Q: What does hybrid DFT (HSE06) give for AgAl (space group No. 123)?
A: The computed band gap is 0.00 eV.

Q: What does hybrid DFT (HSE06) give for Ti3MoGe2 (space group P2/m)?
A: The computed band gap is 0.00 eV.

Task: estimate the hybrid DFT (HSE06) result for Ba2Ga2O5 (space group No. 74).
Answer: computed band gap 2.86 eV

Task: estimate the LC-ωPBE result for fluorine (space group No. 166) (pressurized to 4 GPa) (remark: doubtful: the result may owe much to the strain of another method's geometry).
Answer: computed band gap 11.56 eV

Q: What does DFT (LDA) give for BePbGe2P4 (space group No. 82) (with the lattice vectors of BeCdGe2P4)?
A: The computed band gap is 0.00 eV.

Task: estimate the hybrid DFT (HSE06) result for RbCd5 (space group No. 191).
Answer: computed band gap 0.00 eV

Q: What does B3PW91 give for YFI2 (space group No. 194)?
A: The computed band gap is 3.98 eV.

Q: What does DFT (r2SCAN) give for ScW5 (space group P2/m)?
A: The computed band gap is 0.00 eV.

Q: What does r²SCAN-L give for SrCo2Ga2 (space group I4/mmm)?
A: The computed band gap is 0.00 eV.

Task: estimate the hybrid DFT (HSE06) result for Mn8CN (space group No. 225).
Answer: computed band gap 0.00 eV

Q: What does hybrid DFT (HSE06) give for ZnGa4P4S (space group R3m) (+0.5% biaxial strain in the (11-20) plane)?
A: The computed band gap is 2.26 eV.

Task: estimate the DFT (r2SCAN) result for SnHg2TeSSe (space group P21) (at 3 GPa).
Answer: computed band gap 0.00 eV

Task: estimate the AM05 result for LaYZnGa (space group No. 44).
Answer: computed band gap 0.00 eV

Q: What does DFT (r2SCAN) give for Mg4LaGa3 (space group No. 123)?
A: The computed band gap is 0.00 eV.

Task: estimate the HISS result for ScAuAg2 (space group No. 139).
Answer: computed band gap 0.00 eV

Q: What does hybrid DFT (HSE06) give for Ra2YBiO6 (space group No. 12)?
A: The computed band gap is 3.62 eV.

Q: What does HISS+SOC give for MgCdZn3Se5 (space group R3m)?
A: The computed band gap is 2.38 eV.

Task: estimate the SCAN result for WRhCu2 (space group P4/mmm).
Answer: computed band gap 0.00 eV

Q: What does HSEsol give for SnBi3 (space group No. 25)?
A: The computed band gap is 0.00 eV.

Q: What does r²SCAN0 give for RbAgO2 (space group No. 47) (with the lattice vectors of KAgO2)?
A: The computed band gap is 3.44 eV.

Q: What does hybrid DFT (HSE06) give for ordered Si0.75Ge0.25C (space group No. 215)?
A: The computed band gap is 2.45 eV.

Q: What does M05 give for In3Ga2Al2As7 (space group R3m)?
A: The computed band gap is 1.73 eV.

Q: What does rVV10 give for TiPtS3Se (space group P3m1) (-0.8% biaxial strain in the (0001) plane)?
A: The computed band gap is 0.00 eV.

Task: estimate the revTPSS result for WFe3Si2 (space group P4/mmm) (+1.5% uniaxial strain along [100], other dimensions held).
Answer: computed band gap 0.00 eV